Formula  Symmetry  System  Theory  Remark  Result
BaYIn2  P4/mmm  (110) surface, 11.0 Å film  HSE06 hybrid DFT  -  work function 3.08 eV
SnAg (110) surface  I4/m  d_slab = 22.5 Å  HSE06 hybrid DFT  doubtful: it includes the strain energy of another functional's geometry  surface energy 0.38 J/m²
Co₂Ca₂BC  Imma  -  DFT-LDA  -  density of states within about 0.4 eV of the Fermi level 0.504 states/eV per atom
Ni₅Pd (112̄0) surface  P6̄m2  d_slab = 3.8 Å  r2SCAN meta-GGA  -  density of states within about 0.2 eV of the Fermi level 0.899 states/eV per atom; spin polarisation near the Fermi level -64.41 %; largest spin moment on one atom 0.962 μB
NbTa₂HfC₄  Pmm2  zirconium at the tantalum position (site 2 of 2), 1 of 8 replaced  HSE12  -  density of states within about 0.4 eV of the Fermi level 0.247 states/eV per atom
TaZrSe₄  P3̄m1  bromine at the selenium position (next to 3 Ta), 1 of 16 replaced  rVV10  -  substitution energy -0.75 eV
Cs₈S₂TeSe  C2/m  -  HSE06 hybrid DFT  -  calculated band gap 2.64 eV
GaSc₃O₆  R3̄  germanium at the gallium position (site 1 of 2), 1 of 4 replaced  r2SCAN meta-GGA  -  lattice constant a 8.778 Å; lattice constant c 10.24 Å; mean distance from the doped site to its 6 nearest neighbours 1.913 Å; change in volume per atom 0.242 %